## ZrTaC2 (10-10) (R-3m), d_slab = 4.6 Å
PBE results
average DOS within approximately ±0.2 eV of the Fermi level: 0.663 states/eV per atom

## RuCo2 (P-3m1)
AM05 results
average DOS within approximately ±0.2 eV of the Fermi level: 1.517 states/eV per atom
mean Fermi velocity ⟨v_F⟩: 3.115 10⁵ m/s
spin polarization P close to the Fermi level: -25.19 %
largest local magnetic moment (spin contribution): 1.495 μB

## Zn (Fm-3m)
PBEsol results
average DOS within approximately ±0.2 eV of the Fermi level: 0.314 states/eV per atom

## CaPd2As2, (100)-cut slab, ca. 9 Å thick, in the ordered crystal's own setting, outermost As sites occupied by Si
PBEsol results
remark: doubtful
average DOS within approximately ±0.2 eV of the Fermi level: 0.582 states/eV per atom

## Ga2Cu (110) (Fm-3m), d_slab = 10.2 Å
rSCAN results
average DOS within approximately ±0.2 eV of the Fermi level: 0.302 states/eV per atom

## Ni2GeSi (001) (P2_1/m), d_slab = 5.7 Å
LDA results
average DOS within approximately ±0.2 eV of the Fermi level: 0.485 states/eV per atom

## ZrN (10-10) (P6_3/mmc), d_slab = 11.1 Å
WC results
average DOS within approximately ±0.2 eV of the Fermi level: 0.381 states/eV per atom

## NiH (Fm-3m)
PBE results
remark: doubtful
average DOS within approximately ±0.2 eV of the Fermi level: 0.405 states/eV per atom

## Ni3Al4 (C2/m), (001) surface, 4.5 Å film
vdW-DF-cx results
average DOS within approximately ±0.2 eV of the Fermi level: 0.583 states/eV per atom

## NiCu (C2/m), (110) surface, 7.1 Å film
r²SCAN results
average DOS within approximately ±0.2 eV of the Fermi level: 0.693 states/eV per atom
spin polarization P close to the Fermi level: -60.72 %
largest local magnetic moment (spin contribution): 0.790 μB

## Th2Ga (100) (I4/mcm), d_slab = 11.2 Å
PBEsol results
remark: doubtful
average DOS within approximately ±0.2 eV of the Fermi level: 1.238 states/eV per atom

## NiSi (Pmmn), (010) surface, 8.2 Å film
PBE results
average DOS within approximately ±0.2 eV of the Fermi level: 0.315 states/eV per atom